HSE06 run on wurtzite GaN in P63mc, Mn on Ga's site next to a vacancy of Ga, net spin 3 μB at charge -2 and 4 μB at charge -3 (remark: such barriers missed their lab check, and real ones can be far lower) finished: classical capture barrier from the configuration-coordinate curves (electron capture at charge -2) = 0.01 eV, Marcus capture barrier (electron capture at charge -2) = 0.02 eV, Marcus capture barrier (hole capture at charge -3) = 1.04 eV
HISS run on monoclinic HfO2 in P21/c, Ti at the Hf position (Ti(Hf)), net magnetization 0 μB (q = 0), 1 μB (q = -1) (remark: the host also self-traps holes; such barriers missed their lab check, and real ones can be far lower) finished: classical capture barrier from the configuration-coordinate curves (hole capture at charge -1) = 2.16 eV, Marcus capture barrier (hole capture at charge -1) = 1.71 eV
HSE06 run on zinc-blende SiGe in F-43m, Mn on Si's site, an ordered alloy, net spin 3 μB at charge 0 and 4 μB at charge -1 (remark: may be a broken-symmetry spin state; from an extrapolated curve; such barriers missed their lab check, and real ones can be far lower) finished: classical capture barrier from the configuration-coordinate curves (electron capture at charge 0) = 1.28 eV
HISS run on c-Si, Nb interstitial defect (Nb(i)), net magnetization 2 μB (q = +1), 1 μB (q = 0) (remark: from an extrapolated curve; such barriers missed their lab check, and real ones can be far lower) finished: classical capture barrier from the configuration-coordinate curves (electron capture at charge +1) = 0.71 eV, classical capture barrier from the configuration-coordinate curves (hole capture at charge 0) = 2.11 eV